PBEsol predicts that GaNO<sub>4</sub> (#82) (on the lattice of AlNO4) has an average nearest-neighbor distance of 1.459 Å and a ⟨d⟩ from the Ga site to its 4 NNs of 1.868 Å.
PBE gives a 2D sheet of PdS<sub>4</sub>Se<sub>2</sub>V<sub>2</sub> (on the lattice of PdTa2S4Se2) an average nearest-neighbor distance of 2.418 Å, a thickness d from the bottommost to the topmost atom of 3.405 Å and a ⟨d⟩ from the V site to its 7 NNs of 2.496 Å.
HSE06@PBE gives AlBiO<sub>6</sub>Sr<sub>2</sub> (#225) (at 3 GPa) a calculated smallest valence-to-conduction band gap at the same k-point of 2.137 eV.
PBE+U predicts that SrFe2P2O8 (R-3) has a volume of 12.1 Å³/atom.